Task: estimate the PBEsol+SOC result for MoCo [P4/mmm].
Answer: density of states within about 0.4 eV of the Fermi energy 0.816 states/eV per atom

Q: What does r2SCAN+D3(BJ) give for Sr₂PtH₄ [I4/mmm]?
A: The calculated minimum direct band gap is 1.541 eV.

Q: What does MACE-MPA-0 (machine-learned potential) give for Cu₃C [P6₃22]?
A: The lowest ω_opt(Γ) (< 0 if imaginary) is 83.48 cm-1.

Task: estimate the PET-OMAD-S (machine-learned potential) result for BaNiBr₆ [R3̄m].
Answer: volume 27 Å^3/atom

Task: estimate the PBEsol result for MgPbF₆ [Fm3̄m].
Answer: Voigt–Reuss–Hill shear modulus 32.66 GPa, isotropic Young's modulus in the Voigt–Reuss–Hill (VRH) scheme 85.04 GPa, elastic stiffness c11 177.6 GPa, elastic stiffness c12 18.58 GPa and elastic stiffness c44 16.21 GPa

Q: What does HSE06 give for BaB₂HfO₆ [R3̄] (uniaxially strained by +1% along [112̄0]) (remark: without LO-TO splitting)?
A: The highest optical phonon frequency at Γ is 1277 cm-1.

Task: estimate the r²SCAN result for BaCa₂S₃ [Immm].
Answer: ΔEf -2.3 eV atom⁻¹

Task: estimate the PET-MAD-S 1.6 (machine-learned potential) result for TaPt₂ [Immm] (remark: without LO-TO splitting).
Answer: highest optical phonon frequency at Γ 166 cm-1

Q: What does AFQMC give for ZnAlAsSe [R3m]?
A: The cohesive energy of the solid is 3.384 eV atom⁻¹.

Task: estimate the r²SCAN result for FeIr₃ [Fmmm].
Answer: total magnetic moment per atom 0.9 μB/atom

Task: estimate the rMS-RPBEl result for barium aluminum niobate [Fm3̄m] (uniaxially strained by -2.4% along [111]).
Answer: strain energy per atom 7.521 meV per atom and uniaxial stress (tension positive) -7.528 GPa

Task: estimate the DD-r2SCANH result for InGaP₂ [P3m1].
Answer: calculated minimum direct band gap 1.482 eV
Measurements on Ga0.5In0.5P (alloy, F-43m) find a band gap of 1.9 eV (298 K, direct, random alloy (disordered Ga/In)).

Task: estimate the r²SCAN result for Ra₂YMoO₆ [Fm3̄m] ((001) in-plane biaxial strain of +1.5%, no out-of-plane cell relaxation).
Answer: nearest-neighbor distance averaged over all atoms 2.223 Å, shortest Ra nearest-neighbour distance 3.023 Å and longest Ra–neighbour distance in the first coordination sphere 3.045 Å

Task: estimate the AM05 result for NiAs-type MgSe [P63/mmc] (-1.5% biaxial strain in the (0001) plane).
Answer: volume 20 Å^3/atom

Task: estimate the r²SCAN result for Pb₂CdSnSe₄ [P2/m].
Answer: volume 27 Å^3/atom

Q: What does rigid-ion Morse (force field) give for NiAs-type baria?
A: The volume is 21 Å^3/atom.